Compound; Symmetry; Case; lab value; Method; Remark; Electron affinity [eV]
monoclinic Ge₂O₆Ti (001) surface; #5; 5.8 Å thin film; -; GGA-PBEsol; -; 4.91
cubic aluminum nitride (110) surface; #216; 4.6 Å thin film; AlN (P63mc): electron affinity = 1.9 eV; r²SCAN; -; 3.24
As2Se3; P21/c; sheet, 1 layer; -; HSE06@PBE; -; 3.51
orthorhombic Ag₂BaS₄Ti (010) surface; #23; 7.0 Å thin film; -; rev-vdW-DF2; -; 4.56
tetragonal silicon diselenide (110) surface; #122; 8.0 Å thin film; -; AM05; -; 4.25
TiVO4; I-4m2; (100) surface, 7.5 Å film; -; r²SCAN; -; 4.78
2H-SnS2; P-3m1; sheet, 4 layers; SnS2 (P-3m1): electron affinity = 4.16 eV (single crystal, 300 K, slight surface contamination, possible band bending, XPS and IPES); PBE+D3(BJ); -; 5.22
WMoS3Se; Cm; sheet, 2 layers; -; rev-vdW-DF2; doubtful; 4.76